First-principles data

monoclinic Sc4NbTe4 (C2/m, #12) / HSE06 / volume: 26 Å³ per atom